| Formula | Space group | Case | Functional | Remark | Result | measured |
|---|---|---|---|---|---|---|
| CaF2(111) | - | reaction Ca* + 2 F* + HBr(g) → Ca vacancy + CaFBr(g) + HF(g) at a top Ca atom (originally bonded to 7 F), 1.52 nm² cell | rev-vdW-DF2//r²SCAN+rVV10 | r2SCAN+rVV10 missed its lab check on which materials etch | overall reaction energy per atom removed 5.66 eV | - |
| bixbyite diindium trioxide | Ia-3 | fluorine at an interstitial site, 1E20 defects/cc, defect charge -1, free-carrier scattering off | PBEsol (partly with r²SCAN force constants) + T-matrix and Boltzmann transport | the same calculation in r2SCAN missed its lab check on dopants that give free carriers; the defect's scattering is probably a little low | 300 K lattice thermal conductivity with phonon MFPs boundary-limited to 20 nm 3.46 W/(m·K); 300 K lattice thermal conductivity with phonon MFPs boundary-limited to 100 nm 5.76 W/(m·K); 300 K lattice thermal conductivity with phonon MFPs boundary-limited to 1000 nm 9.62 W/(m·K) | - |
| K/h-BN free-standing monolayer with a pentagon-heptagon grain boundary, tilt angle 21.8°, homoelemental N-N bonds (one K atom) | - | - | r²SCAN+rVV10 | this method missed its lab check | binding strength at the deepest site, measured from the isolated atom (positive if bound) 0.41 eV; transition-state energy for penetration relative to the free atom 6.95 eV; most favourable site energy per K atom relative to bulk K 0.51 eV; energy change on moving one K atom from the bulk to the transition state for crossing the sheet 7.87 eV; energy change from an adatom on the pristine sheet to the most stable site -0.22 eV; energy of the penetration transition state referenced to the adatom on the pristine sheet 7.14 eV | - |
| amorphous In-Ga-Zn oxide (In:Ga:Zn = 1:3:2) | - | Ga atom (neighbours O at 1.81, 1.84 and 1.88 Å; nearest metal Zn at 2.93 Å; 1.62 Å from the defect) with the most spin in its sphere at an O vacancy (charge +1; the missing O was bonded to 1 In, 1 Ga and 2 Zn; nearest metals Ga at 1.6 Å, Zn at 1.8 Å, In at 2.6 Å, Zn at 2.8 Å and Ga at 3.4 Å) | HSE06 on r²SCAN geometries | a learned potential made the glass; this form is never the stable one in HSE06 | s-projected atomic spin population (PAW sphere) 0.110 electrons; p-orbital spin population in the atom's PAW sphere 0.116 electrons; spin-up minus spin-down d occupation in the atom's PAW sphere 0.007 electrons | - |
| the reaction CH3C(O)CHC(CH2)O* → CH3C(O)CHCCH2* + O* on Si-terminated PtSi(011) (axes b < a < c) | - | - | harmonic transition-state theory on rev-vdW-DF2 | this method missed its lab check on barriers | 200 °C forward rate constant, log10(k/s⁻¹) -0.2; 300 °C forward rate constant, log10(k/s⁻¹) 2.3; 400 °C forward rate constant, log10(k/s⁻¹) 4.0 | - |
| Ba-doped SrTiO3 perovskite (3 Ba replacing Sr per 4 f.u.) | - | lowest arrangement found, (110) film at -2% biaxial strain, space group Pmm2, pseudocubic axes a ≤ b | GGA-PBEsol | the same calculation in r2SCAN+rVV10 missed its lab check; for one orientation of the dopants; the cell is polar, so this may be a frozen ferroelectric's response; r2SCAN+rVV10 missed a lab check of how strain shifts anatase's soft mode; omits the quantum motion that keeps real SrTiO3 non-polar | polar soft-mode frequency ωSM along a 180 cm^-1; soft-mode frequency ωs in the b direction 180 cm^-1; soft-mode frequency (E ∥ c) 108 cm^-1; ratio of the soft-mode dielectric strength to the ionic permittivity along a 0.19; soft-mode dielectric strength normalised to the sum over all polar phonons (E ∥ b) 0.19; relative contribution of the soft mode to the lattice dielectric constant along c 0.11 | - |
| loss of one H atom from adsorbed CHCHCCHC to the Rh(111) surface, leaving CCHCCHC* and H* | - | - | harmonic transition-state theory on optB88-vdW//rev-vdW-DF2 | the same calculation in rev-vdW-DF2 missed its lab check on barriers | 200 °C forward rate constant, log10(k/s⁻¹) 5.4; 300 °C forward rate constant, log10(k/s⁻¹) 6.8; 400 °C forward rate constant, log10(k/s⁻¹) 7.8; base-10 logarithm of the per-site reverse rate constant in s⁻¹ at 300 °C and unit coverages 9.0 | - |
| anti-NiAs-type rhodium monoboride | - | r2SCAN-relaxed structure | r2SCAN meta-GGA | - | ballistic conductance per unit area across the (0001) plane 0.488 ×10¹⁵ S/m²; ballistic conductance per unit area across the (10-10) plane 0.348 ×10¹⁵ S/m²; ballistic conductance per unit area across the (11-20) plane 0.355 ×10¹⁵ S/m²; ballistic conductance per unit area across the (10-11) plane 0.418 ×10¹⁵ S/m² | - |
| clean (111) surface of CuO | - | reaction Cu* + TiCl4(g) → [1 Ti in Cu's place, with 2 Cl adsorbed]* + CuCl2(g) at a top Cu atom (originally bonded to 3 O), 1.39 nm² supercell | rev-vdW-DF2//r²SCAN+rVV10 | not checked against measurements; another spin state is close in energy; its electronic state is in doubt; r2SCAN+rVV10 distorts this crystal's cell | ΔE_rxn of the conversion -0.56 eV | - |
| elemental silicon-I | - | substitutional cobalt atom, μ_tot(q = 0) = 1 μB, μ_tot(q = -1) = 2 μB | HSE06 hybrid DFT | may be a broken-symmetry spin state | (0/-) level relative to the valence band maximum 0.55 eV; (0/-) level's depth below the conduction band minimum 0.59 eV | Si (Fd-3m): defect level above the valence band = 0.39 eV (for Co, acceptor), defect level below the conduction band = 0.53 eV (for Co, acceptor, Hall) |
| Σ33 (441)[1-10] symmetric tilt grain boundary in CsCl-type RhAl | - | - | r²SCAN + Landauer transport | this method missed its lab check on pure metals' clean boundaries | specific resistance 3.70 fΩ m²; 1 − T̄ (T̄ = mean electron transmission probability) 60.6 %; area-normalised Landauer conductance, G/A 0.1640 ×10¹⁵ S/m² | - |
| cobalt metal (Co) | P6_3/mmc | boron hopping between interstitial positions, FM order, maximum over all directions, reached in the (001) plane, B2H6/H2 atmosphere with 1 bar of each gas, extrapolated from the dilute limit with compound formation suppressed | r²SCAN + harmonic transition-state theory on rescaled RPBE geometries and vibrations | the same calculation in RPBE missed its lab check on diffusivities; this functional tends to overestimate metals' moments | log₁₀[Φ/(atoms m⁻¹ s⁻¹)] at 100 °C 5.5 | - |
| amorphous InGaZnO4 cooled from the melt at 3 K/ps | - | In atom (bonded to 5 O; 3.74 Å from the defect) at an O vacancy (charge +2; the missing O was bonded to 1 In, 1 Ga and 2 Zn; nearest metals Ga at 1.9 Å, In at 2.1 Å, Zn at 2.5 Å, Zn at 2.5 Å and In at 3.7 Å) | LAK on r²SCAN geometries | such values missed their lab check, which had only other elements; a learned potential made the glass | QCC C_Q for In-115 -119 MHz | - |
| interstitial O in the subsurface of Al-terminated θ-CuAl2(001) | - | weakest-bound O at 5.5 atoms/nm² (4/cell), most stable subsurface site at depth ≤ 2.15 Å, others still adsorbed | RPBE on rescaled rev-vdW-DF2 geometries | the same calculation in rev-vdW-DF2 missed its lab check on pure metals | ΔE relative to on-surface O 1.02 eV | - |
| initially bare Al(110), after adsorbing 13.3 N per nm² | - | removal of one surface atom as Al(g), 0.90 nm² cell | rev-vdW-DF2//r²SCAN+rVV10 | not checked against measurements; a rebuilt layer, which a real surface needn't reach; an upper bound | lowest-energy removal cost among the sites examined, any ligands taken off the surface 3.40 eV | - |
| surface reaction CH2C(O)CHC(CH)O* + O* ⟶ CH2C(O)CHC(C)O* + OH* on the Ru(0001) slab | - | - | RPBE//rev-vdW-DF2 | - | transition-state energy relative to the separately adsorbed reactants 1.48 eV | - |
| an O vacancy in a stack of amorphous SiO2 between Ru(0001) electrodes with 1.1 more O per nm² | - | 1.8 Å from the electrode's outer plane at interface 2, at a site bonded to 2 Ru + 1 Si, 10.5×10¹³ per cm² | LAK | one site in one model | number of electrons transferred from the defect to the electrode (Bader) 0.51 | - |
| argutite (germanium(IV) oxide) | - | fluorine at an interstitial site, in the lowest-lying minimum on its diffusion path | GGA-PBEsol | a rival form or path lies close; not checked against measurements | relaxation volume in charge state -1 with the Fermi level at the valence band maximum 7.3 Å³; relaxation volume ΔV_rel of the -1 charge state, Fermi energy at the conduction band edge -1.0 Å³ | - |
| In2O3 (Ia-3) with W on 3.12% of the In sites (9.5×10²⁰ cm⁻³) | - | periodic array of neutral dopants, site beside 6 O, at the undoped r2SCAN lattice, site symmetry 2, no spin-orbit coupling | LAK on r²SCAN geometries | not checked against measurements; another form is close in energy, and other methods may prefer it | mean energy of the second-lowest majority-spin W d level in the conduction band (above the valence band edge) 4.32 eV; bottom of the second-lowest majority-spin W d level in the conduction band (above the valence band edge) 4.11 eV; top of the second-lowest majority-spin W d level in the conduction band (above the valence band edge) 4.51 eV; filling of the second-lowest majority-spin W d level in the conduction band 0.0 %; share on W of the second-lowest majority-spin W d level in the conduction band 53 % | - |
| bare TiSi2 (C54) (001) | - | trichloro(cyclopentadienyl)hafnium adsorbed, surface cell area 1.57 nm², p = 10 Pa | transition-state theory on r²SCAN+rVV10 | not checked against measurements; includes a rearrangement of the surface; the slab has a lower form | log10 of the equilibrium fractional coverage of the molecular (non-dissociated) precursor state at 250 °C, ignoring its reactions 0.0 | - |
| Si-doped t-HfO2 (P42/nmc) at 6.25% of cation sites, with dopants filling successive neighbouring cation planes perpendicular to the polar-phase c axis | - | no applied stress or strain, modeled with a Hf30Si2O64 cell | GGA-PBEsol | the same calculation in r2SCAN+rVV10 missed its lab check; the tetragonal cell is distorted, and is tetragonal only on average; the cell is held, and may deform if free; linear only in small fields | mean static dielectric constant at fixed strain 38.2; ε_min^S (static, smallest principal value) 20.7; intermediate principal static dielectric constant (strain-clamped) 39.1; highest principal static k value at fixed strain 54.9 | - |
| gaseous Zr(C9H18N2O)2 (C9H18N2O has SMILES CC1(C)C[N-]CCOCC[N-]C1) | - | from the crystal with space group P21/c, 4 formula units per primitive cell | rev-vdW-DF2 | - | total dipole moment μ_tot 2.44 D; average length of the Zr–N bonds 2.102 angstrom; average length of the Zr–O bonds 2.550 angstrom | - |
| isolated system of one neutral neon atom and one neutral chlorine atom | - | lowest-lying state found, unrestricted orbitals | scalar-relativistic r²SCAN | - | expectation value of the total spin-squared operator S² at r = 0.4 Å 1.46; expectation value of the total spin-squared operator S² at r = 0.45 Å 0.75; expectation value of the total spin-squared operator S² at r = 0.5 Å 0.76; expectation value of the total spin-squared operator S² at r = 0.6 Å 0.76; expectation value of the total spin-squared operator S² at r = 0.7 Å 0.76; expectation value of the total spin-squared operator S² at r = 0.8 Å 0.76 | - |
| clean W(110) surface | - | tetrakis(tert-butoxo)hafnium adsorbed on a full inhibitor layer of pyridine (bound by pyridine → C5H4N* + ½ H2; 4.7 per nm²), less one molecule per cell,, surface cell area 1.48 nm², p = 10 Pa | transition-state theory on r²SCAN+rVV10 | not checked against measurements; with estimated vibrations | log10 of the equilibrium fractional coverage of the molecular (non-dissociated) precursor state at 250 °C, ignoring its reactions -4.4 | - |